Simulation summary

Sn (space group I4/mmm, No. 139) | r2SCAN | density 5.26 g/cm3 | energy above the convex hull of competing phases 83 meV atom⁻¹ | atomization energy per atom 3.18 eV per atom | density of states at the Fermi level 0.02 per eV per atom; vs measured: Sn (phase not stated): cohesive energy = 301 kJ/mol (atomization enthalpy at 0 K); Sn (white, I41/amd): density = 7.265 g/cm³
Tl3CrBr3Cl2 (space group C2/c, No. 15) | r2SCAN+U+rVV10 | density 6.22 g/cm3 | energy above the convex hull of competing phases 66 meV atom⁻¹
AgRuF6 (space group R-3, No. 148) | PBE | density 3.92 g/cm3 | energy above the convex hull of competing phases -110 meV atom⁻¹ | atomization energy per atom 3.67 eV per atom
CuMnF4 (space group P2/c, No. 13) | r2SCAN+U | density 4.44 g/cm3 | energy above the convex hull of competing phases 22 meV atom⁻¹
K2AgBSe4 (space group P-1, No. 2) | r2SCAN+rVV10 | density 3.35 g/cm3 | atomization energy per atom 3.41 eV per atom
BaCa3Se4 (space group P-3m1) | PBE | density 4.14 g/cm3 | energy above the convex hull of competing phases 35 meV atom⁻¹ | atomization energy per atom 4.27 eV per atom
LiOH (space group P4/nmm, No. 129) | r2SCAN+rVV10 | density 1.56 g/cm3 | energy above the convex hull of competing phases -69 meV atom⁻¹ | atomization energy per atom 3.93 eV per atom; vs measured: density = 1.45 g/cm³ (298 K), cohesive energy = 1111.1 kJ/mol (298 K)
ordered InAs0.5P0.5 (space group P-4m2, No. 115) | r2SCAN | density 5.14 g/cm3 | energy above the convex hull of competing phases 6 meV atom⁻¹ | atomization energy per atom 3.14 eV per atom
ScNbO4 (space group I41md) | r2SCAN | density 4.70 g/cm3 | energy above the convex hull of competing phases 38 meV atom⁻¹ | atomization energy per atom 6.96 eV per atom
RbMnFeSe3 (space group C222_1, No. 20) | r2SCAN | density 4.25 g/cm3 | energy above the convex hull of competing phases 20 meV atom⁻¹ | atomization energy per atom 3.63 eV per atom
Rb2In3 (space group I4/mmm, No. 139) | r2SCAN | density 4.49 g/cm3 | energy above the convex hull of competing phases -11 meV atom⁻¹ | atomization energy per atom 2.01 eV per atom
SrGd2Fe2O7 (space group Cmc21) | r2SCAN+U | density 6.93 g/cm3 | energy above the convex hull of competing phases 5 meV atom⁻¹
FeNbV2O8 (space group Imm2, No. 44) | r2SCAN+U | density 4.96 g/cm3
CsAuHg (space group Cmcm, No. 63) | PBE | density 7.25 g/cm3 | energy above the convex hull of competing phases 44 meV atom⁻¹ | atomization energy per atom 1.55 eV per atom
TbOsGa3 (space group Pm-3m, No. 221) | r2SCAN | density 10.63 g/cm3 | energy above the convex hull of competing phases 8 meV atom⁻¹ | density of states at the Fermi level 0.38 per eV per atom
ZrCoNiAl (space group F-43m, No. 216) | r2SCAN | density 6.89 g/cm3 | atomization energy per atom 5.24 eV per atom | density of states at the Fermi level 0.18 per eV per atom
Na4GeSe4 (space group P-42_1c, No. 114) | PBE | density 3.29 g/cm3 | energy above the convex hull of competing phases -11 meV atom⁻¹ | atomization energy per atom 2.96 eV per atom
LuAlB2O6 (space group C2/c, No. 15) | r2SCAN | density 6.28 g/cm3 | energy above the convex hull of competing phases 32 meV atom⁻¹ | atomization energy per atom 6.86 eV per atom
ScPdSi (space group P-62m, No. 189) | r2SCAN | density 6.08 g/cm3 | energy above the convex hull of competing phases -23 meV atom⁻¹ | atomization energy per atom 5.27 eV per atom | density of states at the Fermi level 0.53 per eV per atom
Li2FeO3 (space group C2/m, No. 12) | r2SCAN+U | density 3.80 g/cm3
Ba2Cu2MnO2Te2 (space group I4/mmm, No. 139) | r2SCAN | density 6.58 g/cm3 | atomization energy per atom 4.36 eV per atom
P8Cl (space group C2/m, No. 12) | r2SCAN+rVV10 | density 2.48 g/cm3 | energy above the convex hull of competing phases 23 meV atom⁻¹ | atomization energy per atom 3.41 eV per atom
CsMgBr3 (space group P6_3/mmc, No. 194) | r2SCAN+rVV10 | density 4.15 g/cm3 | energy above the convex hull of competing phases -40 meV atom⁻¹ | atomization energy per atom 3.30 eV per atom
Ba3Lu4O9 (space group R32, No. 155) | r2SCAN | density 8.06 g/cm3 | energy above the convex hull of competing phases 8 meV atom⁻¹ | atomization energy per atom 6.54 eV per atom
Pt2CuGa (space group I4/mmm, No. 139) | r2SCAN | density 15.60 g/cm3 | atomization energy per atom 5.04 eV per atom | density of states at the Fermi level 0.24 per eV per atom
NbReSi (space group P-62m, No. 189) | r2SCAN | density 11.45 g/cm3 | energy above the convex hull of competing phases 9 meV atom⁻¹ | atomization energy per atom 6.78 eV per atom | density of states at the Fermi level 0.70 per eV per atom
LiCoSe (space group P4/nmm, No. 129) | r2SCAN+rVV10 | density 5.42 g/cm3 | atomization energy per atom 3.70 eV per atom
Pa2ZrO6S (space group P-3m1, No. 164) | r2SCAN+rVV10 | density 7.71 g/cm3 | atomization energy per atom 7.52 eV per atom
Ag5Pb2O6 (space group P-1, No. 2) | r2SCAN | density 8.41 g/cm3 | energy above the convex hull of competing phases 59 meV atom⁻¹ | atomization energy per atom 3.36 eV per atom | density of states at the Fermi level 0.09 per eV per atom
RhSbTe (space group Pca2_1, No. 29) | r2SCAN | density 8.72 g/cm3 | energy above the convex hull of competing phases -73 meV atom⁻¹ | atomization energy per atom 3.98 eV per atom; vs measured: RhSbTe (pyrite type): density = 8.96 g/cm³ (298 K, X-ray density)
CaMg2As2 (space group P-3m1, No. 164) | r2SCAN | density 3.40 g/cm3 | energy above the convex hull of competing phases -107 meV atom⁻¹ | atomization energy per atom 3.39 eV per atom; vs measured: density = 3.4 g/cm³ (Al2CaSi2 type, X-ray density)
NpMn2Ge2 (space group I4/mmm, No. 139) | r2SCAN | density 8.85 g/cm3 | energy above the convex hull of competing phases -78 meV atom⁻¹ | atomization energy per atom 4.23 eV per atom | density of states at the Fermi level 0.30 per eV per atom